Relaxed structures from a DFT study of the aqueous equilibrium [Cr(C6H5O7)(H2O)3] ⇌ [Cr(C6H5O7)(OH)(H2O)2]⁻ + H⁺; ligand, in any protonation state: citrate

They can include metastable forms and fragments. Learned potentials proposed many of the starting structures.

A dissolved species (6 C, 1 Cr, 10 H and 10 O atoms, charge -1, quartet), relaxed in B3LYP-D4 in a continuum of water:
27
pbc="F F F"
Cr 1.5 -0.184 -0.047
O -0.113 0.851 -0.126
C -1.222 -0.002 0.115
C -1.591 -0.767 -1.168
C -0.472 -1.561 -1.842
O 0.749 -1.38 -1.475
O -0.779 -2.346 -2.756
C -2.417 0.848 0.582
C -2.105 1.775 1.743
O -0.877 2.269 1.777
O -2.934 2.09 2.587
C -0.806 -1.025 1.21
O 0.472 -1.194 1.304
O -1.638 -1.625 1.895
H -1.938 -0.03 -1.912
H -2.433 -1.45 -0.982
H -3.273 0.217 0.849
H -2.725 1.495 -0.257
O 2.418 0.919 1.207
O 3.109 -1.523 0.057
O 2.427 0.881 -1.578
H 3.233 1.359 -1.321
H 3.936 -1.153 0.409
H 1.831 1.305 1.873
H -0.351 1.833 1.004
H 2.652 0.377 -2.377
H 3.345 -1.978 -0.769

A dissolved species (6 C, 1 Cr, 10 H and 10 O atoms, charge -1, quartet), relaxed in B3LYP-D4 in a continuum of water:
27
pbc="F F F"
Cr 1.028 -0.006 -0.928
O -0.451 -0.791 -0.145
C -0.748 -0.124 1.061
C 0.13 -0.758 2.158
C 1.626 -0.875 1.821
O 2.069 -0.606 0.63
O 2.394 -1.254 2.719
C -2.248 -0.233 1.308
C -3.108 0.385 0.187
O -4.355 0.249 0.306
O -2.551 1 -0.774
C -0.339 1.368 0.961
O 0.549 1.606 0.044
O -0.77 2.227 1.732
H 0.043 -0.228 3.119
H -0.224 -1.788 2.329
H -2.529 0.249 2.257
H -2.521 -1.296 1.4
O 2.656 0.979 -1.8
O -0.329 0.567 -2.387
O 1.544 -1.702 -1.995
H 2.93 0.696 -2.688
H 2.615 1.95 -1.827
H -1.163 0.721 -1.857
H -0.147 1.391 -2.868
H 2.421 -2.076 -1.802
H 1.478 -1.654 -2.964

A dissolved species (6 C, 1 Cr, 12 H and 11 O atoms, charge -1, quartet), relaxed in B3LYP-D4 in a continuum of water:
30
pbc="F F F"
Cr -0.876 -0.864 1.175
O -0.252 -0.226 -0.711
C 0.812 0.761 -0.703
C 0.33 2.041 -1.438
C -1.102 2.475 -1.137
O -1.359 3.659 -0.864
O -1.986 1.539 -1.22
C 2.049 0.239 -1.457
C 3.058 -0.679 -0.76
O 4.23 -0.652 -1.199
O 2.688 -1.434 0.197
C 1.149 1.086 0.772
O 0.444 0.484 1.674
O 2.05 1.885 1.029
H 1.035 2.853 -1.227
H 0.369 1.833 -2.521
H 1.679 -0.296 -2.347
H 2.613 1.103 -1.83
O -2.356 0.554 1.188
O 0.486 -2.305 0.979
O -1.287 -1.329 2.945
O -2.238 -2.155 0.327
H 0.682 -2.762 1.813
H -2.456 1.017 0.311
H -1.717 -2.194 3.025
H -1.992 -3.096 0.332
H 1.387 -1.93 0.619
H -3.148 -2.111 0.666
H -1.057 0.255 -1.103
H -3.235 0.251 1.467

A dissolved species (6 C, 1 Cr, 10 H and 10 O atoms, charge -1, quartet), relaxed in B3LYP-D4 in a continuum of water:
27
pbc="F F F"
Cr -1.412 0.05 -0.394
O 0.017 -0.147 0.872
C 1.254 0.1 0.22
C 1.701 -1.149 -0.561
C 0.705 -1.726 -1.566
O -0.519 -1.325 -1.55
O 1.107 -2.596 -2.357
C 2.315 0.463 1.274
C 1.897 1.566 2.23
O 2.694 2.347 2.733
O 0.61 1.618 2.531
C 1.036 1.27 -0.782
O -0.195 1.419 -1.146
O 1.971 1.96 -1.196
H 2.648 -0.958 -1.086
H 1.898 -1.949 0.172
H 3.264 0.74 0.801
H 2.498 -0.43 1.895
O -2.524 -1.515 0.406
O -2.771 0.287 -1.963
O -2.385 1.295 0.679
H 0.132 0.903 1.959
H -3.402 -1.285 0.751
H -2.652 -2.285 -0.173
H -3.673 0.565 -1.73
H -2.869 -0.478 -2.555
H -3.343 1.26 0.538

A dissolved species (6 C, 1 Cr, 10 H and 10 O atoms, charge -1, quartet), relaxed in B3LYP-D4 in a continuum of water:
27
pbc="F F F"
Cr -1.352 0.381 -0.012
O 0.237 -0.125 0.781
C 1.282 -0.029 -0.162
C 1.777 1.431 -0.143
C 0.678 2.499 -0.277
O -0.579 2.179 -0.225
O 1.032 3.68 -0.415
C 2.336 -1.069 0.196
C 1.789 -2.512 0.218
O 2.571 -3.395 0.661
O 0.62 -2.752 -0.216
C 0.741 -0.3 -1.589
O -0.54 -0.129 -1.705
O 1.479 -0.58 -2.536
H 2.53 1.625 -0.921
H 2.266 1.616 0.828
H 3.18 -1.036 -0.509
H 2.745 -0.841 1.193
O -2.207 0.863 1.805
O -1.902 -1.626 0.085
O -3.143 0.922 -0.946
H -3.86 0.265 -0.952
H -3.116 0.561 1.972
H -2.306 -1.915 0.92
H -1.69 0.614 2.59
H -1.018 -2.088 0.031
H -3.551 1.761 -0.674

A dissolved species (6 C, 1 Cr, 12 H and 11 O atoms, charge -1, quartet), relaxed in B3LYP-D4 in a continuum of water:
30
pbc="F F F"
Cr -0.647 -0.88 1.339
O -0.363 0.046 -0.457
C 0.844 0.842 -0.52
C 0.53 2.128 -1.3
C -0.739 2.85 -0.83
O -0.773 4.09 -0.794
O -1.737 2.089 -0.529
C 1.979 0.012 -1.179
C 1.433 -1.007 -2.185
O 1.114 -2.155 -1.724
O 1.323 -0.68 -3.386
C 1.293 1.135 0.932
O 0.79 0.355 1.834
O 2.118 2.018 1.169
H 1.391 2.803 -1.251
H 0.373 1.858 -2.358
H 2.672 0.703 -1.675
H 2.534 -0.535 -0.405
O -1.979 0.627 1.817
O 0.658 -2.288 0.762
O -0.939 -1.648 3.025
O -2.217 -1.949 0.52
H 0.409 -3.196 0.996
H -2.041 1.323 1.119
H -0.318 -2.355 3.254
H -2.509 -2.712 1.046
H 0.879 -2.275 -0.258
H -2.07 -2.282 -0.382
H -1.12 0.748 -0.575
H -2.888 0.335 1.997

A dissolved species (6 C, 1 Cr, 10 H and 10 O atoms, charge -1, quartet), relaxed in B3LYP-D4 in a continuum of water:
27
pbc="F F F"
Cr 1.186 -0.361 -1.012
O 0.288 0.651 0.336
C -1.004 0.113 0.561
C -0.903 -1.153 1.438
C 0.034 -2.257 0.951
O 0.906 -2.004 0.034
O -0.05 -3.377 1.481
C -1.88 1.183 1.239
C -1.242 1.854 2.442
O 0.071 2.019 2.401
O -1.895 2.272 3.389
C -1.598 -0.286 -0.815
O -0.703 -0.52 -1.714
O -2.816 -0.397 -0.991
H -0.53 -0.859 2.434
H -1.898 -1.595 1.593
H -2.074 1.992 0.514
H -2.849 0.77 1.542
O 1.435 1.354 -2.169
O 1.865 -1.534 -2.617
O 2.979 -0.2 -0.38
H 0.631 1.639 -2.635
H 2.8 -1.403 -2.848
H 3.327 0.701 -0.442
H 0.417 1.544 1.56
H 1.369 -1.462 -3.449
H 2.133 1.314 -2.844

A dissolved species with 12 outer waters (6 C, 1 Cr, 34 H and 22 O atoms, charge -1, quartet), relaxed in B3LYP-D4 in a continuum of water:
63
pbc="F F F"
Cr 0.383 0.83 0.48
O -1.373 1.641 0.496
C -2.37 0.63 0.581
C -2.607 -0.003 -0.802
C -1.378 -0.533 -1.525
O -0.202 -0.206 -1.137
O -1.55 -1.269 -2.522
C -3.676 1.249 1.105
C -3.526 2.041 2.392
O -2.385 2.698 2.545
O -4.409 2.117 3.233
C -1.841 -0.469 1.54
O -0.552 -0.528 1.592
O -2.599 -1.222 2.158
H -3.042 0.765 -1.462
H -3.345 -0.814 -0.733
H -4.446 0.482 1.247
H -4.045 1.958 0.345
O 1.07 1.771 2.038
O 2.15 -0.179 0.424
O 1.184 2.244 -0.763
H 1.919 2.742 -0.323
H 2.546 -0.339 1.309
H 0.375 2.143 2.601
H -1.784 2.46 1.756
H 1.535 1.827 -1.594
H 2.208 -1.023 -0.116
O -0.615 2.209 -3.89
H 0.215 1.775 -3.626
H -0.994 2.568 -3.055
O 1.723 0.701 -2.907
H 2.599 0.25 -2.839
H 1.098 0.102 -2.448
O -1.813 3.305 -1.608
H -1.638 2.716 -0.829
H -1.35 4.131 -1.401
O 2.826 3.468 0.998
H 2.229 2.884 1.547
H 3.712 3.088 1.092
O -1.436 -2.749 4.233
H -1.873 -2.24 3.515
H -0.49 -2.691 3.996
O 2.065 -4.085 1.094
H 1.741 -3.454 1.787
H 2.866 -4.484 1.466
O 2.704 -0.024 3.119
H 2.106 0.742 2.882
H 3.521 0.358 3.471
O 4.062 -0.744 -2.534
H 4.696 -0.259 -1.984
H 3.645 -1.394 -1.924
O 2.43 -2.379 -0.998
H 2.341 -3.081 -0.305
H 1.743 -2.56 -1.688
O 0.646 -2.823 -3.028
H 1.07 -2.519 -3.844
H -0.135 -2.226 -2.908
O 1.077 -2.293 2.912
H 1.76 -1.64 3.175
H 0.444 -1.74 2.396
O -4.086 -1.901 -3.398
H -3.95 -2.35 -4.246
H -3.178 -1.674 -3.088

A dissolved species with 12 outer waters (6 C, 1 Cr, 34 H and 22 O atoms, charge -1, quartet), relaxed in B3LYP-D4 in a continuum of water:
63
pbc="F F F"
Cr 1.145 0.057 -0.481
O -0.482 1.102 -0.647
C -1.599 0.292 -0.3
C -1.992 -0.621 -1.478
C -0.862 -1.386 -2.151
O 0.344 -1.234 -1.767
O -1.146 -2.152 -3.101
C -2.786 1.204 0.058
C -2.465 2.276 1.076
O -1.254 2.803 1.003
O -3.27 2.681 1.907
C -1.166 -0.578 0.911
O 0.103 -0.796 0.971
O -1.977 -1.018 1.735
H -2.455 0.002 -2.26
H -2.759 -1.345 -1.164
H -3.645 0.619 0.402
H -3.089 1.735 -0.86
O 2.053 1.271 0.723
O 2.691 -1.316 -0.351
O 2.069 0.92 -2.103
H 2.653 1.683 -1.847
H 3.45 -0.971 0.181
H 1.549 1.486 1.537
H -0.728 2.264 0.297
H 2.612 0.251 -2.588
H 3.033 -1.505 -1.259
O 0.598 1.961 3.089
H 0.137 1.194 3.503
H -0.094 2.405 2.569
O 1.278 -2.775 -4.334
H 1.175 -2.544 -5.27
H 0.402 -2.575 -3.921
O -5.684 1.34 2.221
H -5.984 1.529 3.123
H -4.846 1.847 2.12
O 1.234 -1.981 3.265
H 0.942 -1.618 2.402
H 2.139 -1.621 3.419
O -3.759 -2.519 -3.883
H -3.723 -3.209 -4.561
H -2.82 -2.393 -3.604
O -0.693 -0.251 4.234
H 0.04 -0.892 4.071
H -1.327 -0.48 3.528
O -0.421 2.216 -3.147
H -0.554 1.842 -2.243
H 0.494 1.949 -3.335
O 3.255 2.992 -0.879
H 2.841 2.475 -0.129
H 4.21 2.955 -0.721
O -4.775 -1.312 1.917
H -5.12 -0.399 2.037
H -3.81 -1.191 1.806
O 3.222 -1.359 -3.031
H 2.543 -1.875 -3.542
H 4.07 -1.509 -3.474
O 4.274 0.071 1.343
H 5.058 0.582 1.091
H 3.471 0.661 1.167
O 3.762 -0.968 3.804
H 4.388 -1.687 3.983
H 4.051 -0.586 2.939
